Crystal; Space group; Method; Theoretical lowest direct energy gap with spin–orbit effects [eV]
InTa(PO4)2; C2/m; r²SCAN; 2.88
Ba2CdSbP; P2_1/m; r2SCAN+rVV10; 0.77
Rb6I3BrCl2; C2/m; r2SCAN+rVV10; 4.01
InPaBr6; C2/m; r2SCAN+rVV10; 1.33
RuW2Se4; P-1; r²SCAN; 0.67
HgGeWO6; P312; r²SCAN; 2.51
SbO2F; Pnna; r²SCAN; 2.67
PtBr2; P2_1/c; r2SCAN+rVV10; 1.57
ordered Cs1.5Na0.5AgBi; Pm; r2SCAN+rVV10; 0.88
PbCd6O8; Fm-3m; r²SCAN; 0.40
CaWN3; C2/m; r²SCAN; 1.78
Li3BiO3; P-1; r²SCAN; 2.85